When manganese at the gallium position paired with a native nitrogen interstitial in wurtzite GaN (charge 0, spin 5/2, about C1 symmetry, nucleus: Ga with 4 N at 1.93 to 1.96 Å, 3.1 Å from the atom with the most spin) is calculated with DD-PBE0 on HSE06 geometries (remark: a state with opposed spins is lower; not HSE06's ground state; the isotropic part lacks core polarization), the isotropic ⁶⁹Ga hyperfine coupling a is 10.4 MHz and the axial ⁶⁹Ga hyperfine coupling b (A∥ = a + 2b) is 0.81 MHz.
We ran HSE06 on copper at the lanthanum position in hexagonal La₂O₃ (space group P3̄m1) (charge -1, spin 1/2, about Cs symmetry, nucleus: La with 7 O at 2.34 to 2.94 Å, 5.01 Å from the atom with the most spin) (remark: hardly checked against measurements for such a metal; the isotropic part lacks core polarization) and found that its isotropic ¹³⁹La hyperfine coupling a is 7.04 MHz and its axial ¹³⁹La hyperfine coupling b (A∥ = a + 2b) is 2.21 MHz.